First-principles data

BiSb$_3$S$_3$Te$_3$, two-dimensional structure, +3% biaxial strain in its plane by GGA-PBE (remark: doubtful) => ionization energy 5.13 eV
Sn2SSe, sheet by GGA-PBEsol (remark: doubtful: the k-points may have missed a band edge, or a crossing of bands) => ionization energy 4.28 eV
WTe$_2$, two-dimensional structure, +1.5% uniaxial strain along a shortest lattice vector by SCAN => ionization energy 4.85 eV
Sb$_2$Te$_3$, two-dimensional structure by HSE06+D3(BJ) => ionization energy 5.22 eV
AlNbAs$_2$Br$_2$, two-dimensional structure, +0.8% biaxial strain in its plane by DFT-LDA (remark: doubtful) => ionization energy 5.69 eV
SnZnSSe, sheet by GGA-PBE (remark: doubtful: it relaxed to a cell whose proportions differ from the given one's by over 8%) => ionization energy 5.35 eV
ordered InSe$_{0.5}$S$_{0.5}$, two-dimensional structure by r2SCAN meta-GGA (remark: doubtful) => ionization energy 5.85 eV
GeSb$_2$Se$_4$, two-dimensional structure, +1.6% biaxial strain in its plane by r²SCAN+rVV10 (remark: doubtful) => ionization energy 5.07 eV
WMoS$_2$Te$_2$, two-dimensional structure, +1.2% biaxial strain in its plane by HSE06@PBE => ionization energy 5.21 eV
BN, two-dimensional structure by GGA-PBE => ionization energy 5.82 eV
BiSbSe2Te, sheet, +1% biaxial strain in its plane by GGA-PBE => ionization energy 5.71 eV
Bi$_2$Se$_3$, two-dimensional structure by HSE06@PBE => ionization energy 6.34 eV
GeSb$_2$Se$_2$Te$_2$, two-dimensional structure by GGA-PBE (remark: doubtful) => ionization energy 5.12 eV
SbVC$_2$, two-dimensional structure, -1.2% biaxial strain in its plane by GGA-PBE (remark: doubtful) => ionization energy 5.93 eV
SnGeSb$_4$Te$_8$, two-dimensional structure, +1.6% uniaxial strain in its plane, at right angles to a shortest lattice vector, other dimensions held by PBE+D3(BJ) (remark: doubtful: the k-points may have missed a band edge, or a crossing of bands) => ionization energy 4.90 eV
MnBi$_2$S$_4$, two-dimensional structure by GGA-PBEsol => ionization energy 5.51 eV
GeBiSbS$_4$, two-dimensional structure by HSE06@PBE (remark: doubtful) => ionization energy 5.97 eV
GeBi2Te4, sheet by r2SCAN meta-GGA => ionization energy 5.37 eV
SnS2, sheet by HSEsol => ionization energy 7.43 eV
SnO, sheet, +3% uniaxial strain along a shortest lattice vector, other dimensions held by r2SCAN meta-GGA => ionization energy 5.68 eV
AsSbSe$_2$Te, two-dimensional structure by DFT-LDA (remark: doubtful) => ionization energy 5.37 eV
Bi2SSeTe, sheet by HSE06 hybrid DFT (remark: doubtful) => ionization energy 6.30 eV
VCrCl$_6$, two-dimensional structure, -1% uniaxial strain in its plane, at right angles to a shortest lattice vector by r2SCAN meta-GGA => ionization energy 6.59 eV
GaS, two-dimensional structure by HSE06@PBE => ionization energy 6.73 eV